Computed values

| formula | symmetry | system | theory | remark | result |
|---|---|---|---|---|---|
| amorphous InGaZnO4 (cooled at 3 K/ps) | - | O atom (bonded to 1 In, 1 Ga and 2 Zn; 3.41 Å from the defect) at an O vacancy with one H 2.2 Å away (charge -1; as H on metal; the missing O was bonded to 1 In, 1 Ga and 2 Zn; the metals nearest to the vacant site are Ga at 1.7 Å, Zn at 1.8 Å, Zn at 2.3 Å, In at 2.4 Å and Zn at 2.9 Å) | r2SCAN | such values missed their lab check; a learned potential made the glass; metals trap two of the electrons, and in HSE06 such forms are almost never as stable as charge +1 | ¹⁷O quadrupole coupling constant (C_Q) 1.91 MHz; quadrupolar asymmetry parameter ηQ 0.59 |
| an interstitial O2 molecule in amorphous In-Ga-Zn oxide (In:Ga:Zn = 1:4:1) | - | mean over sites beside voids | HSE06 | a learned potential made the glass; not checked against measurements; it may sooner change its charge at most sites; a lower hop is often missed; one hop doesn't show how mobile it is | minimum activation energy for a single O2 diffusion jump in the 0 charge state 2.27 eV |
| bare Mo(110) slab | - | one impact of a neutral 50 eV Ar atom, incident angle 75° (0° = normal), undeflected path 1.79 Å from one Mo and 1.24 Å from a second, both in the topmost layer, sample at 0 K, frame with the highest force on the projectile | r2SCAN | not checked against measurements; one trajectory, not a mean | E_pot relative to the resting slab plus the isolated projectile 2.96 eV |
| ZnO:Mn (P63mc, [Mn] = 1.2×10²¹ cm⁻³, 2.78% of Zn sites) | - | periodic charge-neutral doping, pristine r2SCAN lattice constants, SOC not included | HSE06 on r2SCAN geometries | not checked against measurements; one dopant per cell can't show mixed charge states | number of delocalized host-band carriers per dopant atom 0.00 |
| cleavage of the Si–Si bond in the Si cluster model SiH2(OH)-SiH3 by aqueous NH2O⁻ | - | plus 3 explicit H2O, etchant conc. 1 M, proceeding associatively | ωB97M-V/SMD//B3LYP-D4 | this method missed its lab check; the change with temperature is unreliable | Gibbs energy of activation at 80 °C taken as the largest increase from the reactants or any preceding minimum 28.5 kJ/mol; common logarithm of the transition-state theory (TST) rate per bond per second in 1 molar etchant at 80 °C 8.6 |
| 4H-SiC(0001), with one OH on each top Si atom | - | ordered monolayer of the aminosilane C15H33NSi (O-H* + R-SiMe2(NMe2) → O-SiMe2R* + HNMe2, R = undec-10-enyl), 3.05 molecules per nm², 1 per cell | BEEF-vdW on rev-vdW-DF2 geometries | this kind of calculation missed its lab check; on the hexagonally stacked one of this polytype's two terraces; such changes were mostly too negative; the uncoated slab has two close forms, which differ in work function; the reference surface relaxed to a lower form | Φ_coated − Φ_uncoated (step in E_vac at zero band bending) 0.02 eV |
| amorphous indium-gallium oxide (1:2 In:Ga) | - | O atom (bonded to 2 In and 2 Ga; to 1 In and 2 Ga without the defect; 3.98 Å from the defect) at an O vacancy with two H 3.5 and 4.1 Å away (charge 0; as two H on metals; the missing O was bonded to 1 In and 2 Ga; the metals nearest to the vacant site are Ga at 2.0 Å, In at 2.0 Å, Ga at 2.3 Å, In at 3.0 Å and In at 3.5 Å) | r2SCAN | not checked against measurements; a learned potential made the glass; with the core hole its sign may differ | initial-state contribution to the O 1s binding energy shift from the average over O atoms in the defect-free film 0.15 eV; initial-state O 1s core-level binding energy shift relative to the same atom in the defect-free structure 0.10 eV |
| HfO2 | Pca21 | C on O's site, on the O site with 4 Hf neighbours at a mean 2.18 Å, net spin 0 μB at charge +6 and 1 μB at charge +5, in a metastable form at charge +6 | HISS | it has rearranged away from the named sites; one charge is never the lowest (negative U); an unsure charge correction; a lower structure may be missing; this method missed its lab check | (6+/5+) level relative to the valence band maximum 2.42 eV; (6+/5+) level's depth below the conduction band minimum 4.55 eV |
| the reaction Ni(EtCp)2* → Ni(cyclo[C(CHCH3)CHCHCHCH])(EtCp)* + H* on Al/Ni-terminated NiAl(110) precovered with 11.0 H per nm² | - | 1.64 nm² cell | optB88-vdW//rev-vdW-DF2 | the same calculation in rev-vdW-DF2 missed its lab check on clean surfaces' barriers | reaction barrier measured from the adsorbed reactant 1.14 eV; saddle-point energy with respect to the gaseous reactant 0.08 eV; difference in gas-referenced transition-state energy between the covered and clean surfaces (covered − clean) 0.27 eV |
| reaction Sc(Me-amd)Cp2(g) + 3/2 SiCl4(g) → ScSi(s) + 1/2 SiCl2(g) + 7 C2H2(g) + N2(g) + 5 HCl(g) | - | Me-amd: N,N'-dimethylacetamidinate | r2SCAN+rVV10//rev-vdW-DF2 | this method missed its lab check, putting depositions too far uphill | ΔE_elec of reaction 25.13 eV; reaction free energy ΔG(T = 200 °C, pi = 1 bar for each gas) 15.70 eV; reaction free energy ΔG(T = 300 °C, pi = 1 bar for each gas) 14.00 eV; reaction free energy ΔG(T = 400 °C, pi = 1 bar for each gas) 12.29 eV |
| Al7BN8 | Cm | Cr on B's site, an ordered alloy | G0W0@r2SCAN + r2SCAN relaxation energies | less sure for a partly filled d or f shell; a charge may not be stable; an unsure finite-size correction; the host's gap may be too narrow; not converged with the cell's size; not checked against measurements | (3+/2+) level relative to the valence band maximum 0.24 eV |
| Al monomer at an A step (square microfacet) on Os(0001) | - | - | PBEsol | the same calculation in r2SCAN+rVV10 missed its lab check on metal adatoms | adatom adsorption energy at the lower step edge, referenced to the isolated atom (negative if bound) -5.792 eV |
| Ni2Al3 | P-3m1, no. 164 | D5₁₃ lattice, pulled along [10-10], other five stress components held at zero | r2SCAN | - | minimum phonon frequency over q-points commensurate with a small supercell at a tensile strain of 15% (excluding acoustic modes at Γ, imaginary given as negative) 2.62 THz |
| clean (110) surface of tungsten | - | O atom (bonded to 2 H, and to W of the surface) of intact adsorbed H2O, surface concentration Γ = 0.88 nm⁻² | r2SCAN on r2SCAN+rVV10 geometries | - | net Bader charge of the oxygen atom in the ground state -1.32 e; final-state Bader charge of O, including the core-hole charge -1.06 e; increase in the adsorbate's Bader electron population with the core hole (an overestimate of the charge transfer) 0.56 |
| amorphous Al2O3 film on amorphous In3GaZn2O8 | - | Ga atom (bonded to 4 O at 1.85 to 1.92 Å; 4.8 Å from the defect's centre; 1.2 Å into the amorphous In3GaZn2O8 from the interface) at an O vacancy with added H (charge +3; 1.2 Å into the amorphous In3GaZn2O8 from the interface) in a stack | r2SCAN ΔSCF on HSE06 geometries | atoms' shifts narrowly missed their lab check; one small model of the interface; includes a wider rearrangement of the stack; atoms move off their sites; the passivant doesn't stay bonded at the defect | ΔBE(Ga 2p) vs. the interior mean of defect-free amorphous In3GaZn2O8 0.63 eV |
| interstitial B at the coincidence interface of Si-terminated NiSi2(111) with O-terminated α-quartz SiO2(0001) | - | areal solute density 1/0.88 nm⁻², commensurate 7:4 surface cells, θ = 19.1°, ε(SiO2) = 2.4%, 2.4% | RPBE | not checked against measurements; an idealized interface, with no sites tried inside the SiO2; the partner has distorted; may depend strongly on the coverage | lowest segregation energy relative to an interstitial site in bulk NiSi2 (negative = favored) -2.56 eV |
| Ti(cyclo[CCHCHCHCHCH])(C6H6) adsorbed on Si/Ti-terminated C54-TiSi2(131) (axes a < b < c) | - | - | r2SCAN+rVV10//rev-vdW-DF2 | the same calculation in rev-vdW-DF2 missed its lab check | energy of formation from Ti(s), CH4(g) and H2(g) 11.51 eV |
| germanium (Ge) | - | complex formed by substitutional C and a Ge vacancy (C(Ge)–V(Ge)), at the measured lattice, charge -3, spin 1/2, about Cs symmetry, nucleus: Ge with 3 Ge at 2.50 to 2.51 Å, 4.12 Å from the atom with the most spin, mean of 2 alike | HSE06 | the isotropic part lacks core polarization | smallest-magnitude principal value of the ⁷³Ge hyperfine tensor -8.52 MHz; ⁷³Ge principal hyperfine coupling constant of intermediate magnitude -8.67 MHz; germanium-73 hyperfine interaction along the principal axis of strongest coupling -9.66 MHz |
| Al3Sc | Pm-3m | L12 structure, under a constant hydrostatic pressure of 4 GPa, in shear on (111) along [11-2], other stresses relaxed, stress and strain counted from the hydrostatic state | r2SCAN | - | shear stress based on instantaneous area at a shear strain γ of 19.8% 8.21 GPa; shear stress based on instantaneous area at a shear strain γ of 21% 8.20 GPa; shear stress based on instantaneous area at a shear strain γ of 22.8% 7.88 GPa; shear stress based on instantaneous area at a shear strain γ of 24.5% 7.10 GPa |
| amorphous In-Zn oxide (In:Zn = 1:2) | - | Zn atom (bonded to 4 O; 2.33 Å from the defect) at an O vacancy with one H 2.6 Å away (charge -1; as H on metal; the missing O was bonded to 2 In and 1 Zn; the metals nearest to the vacant site are Zn at 1.7 Å, In at 1.7 Å, In at 1.9 Å, In at 3.2 Å and Zn at 3.7 Å) | r2SCAN | such values missed their lab check; a learned potential made the glass; metals trap two of the electrons, and in HSE06 such forms are almost never as stable as charge +1 | ⁶⁷Zn quadrupolar coupling constant C_Q -15.8 MHz; quadrupolar asymmetry parameter ηQ 0.51 |
| theta-alumina | C2/m, no. 12 | complex formed by a Ga-for-Al substitution and a Si-for-Al substitution (Ga(Al)–Si(Al)), charge -1, C1 symmetry, local vibrational mode: the only one, mainly a stretch of O-Si | r2SCAN | its lab check passed, but had no case like this | harmonic frequency 1052 cm-1; wavenumber ν̃ in the harmonic approximation (Si-30 replacing Si-28 on the defect's Si site) 1048 cm-1; harmonic frequency ω with an O atom 1.65 Å away from the defect's Si labeled as ¹⁸O instead of ¹⁶O 1009 cm-1 |
| Zr diffusion along the [1-210] symmetric tilt boundary with a (10-12) boundary plane in hcp Ru | - | - | PBEsol | the same calculation in r2SCAN missed its lab check | activation energy for migration of the Zr–vacancy pair on Ru sites along [1-210] 2.52 eV; activation energy for migration of the Zr–vacancy pair on Ru sites along [10-1-1] 3.54 eV |
| ZrO2 in the antipolar orthorhombic phase, space group Pbca (No. 61) | - | epitaxially strained to the (011) plane of the polar phase at +2% biaxial strain, in its own lowest-energy orientation | HSE06 on r2SCAN+rVV10 geometries | not checked against measurements | theoretical band gap 5.37 eV |
| HfSiO4 glass | - | reaction Si-O + NH3 → Si-NH2 + H-O of one molecule with one Si-O bond, for one 1.59 Å Si–O bond chosen for a low-energy transition state, attacked Si bonded to 4 O, leaving O bonded to 1 Si and 1 Hf with a bond angle of 117° | transition-state theory on r2SCAN+rVV10 | not checked against measurements; a learned potential made the glass; other bonds change too; the search is unsure in glasses with a metal; the attacked bond doesn't fully break; no tunnelling or back reaction | log10 of the rate in s⁻¹, normalized per bond, at the equilibrium gas loading for 1 bar and 400 °C 0.5; log10 of the rate in s⁻¹, normalized per bond, at the equilibrium gas loading for 1 bar and 900 °C 5.0 |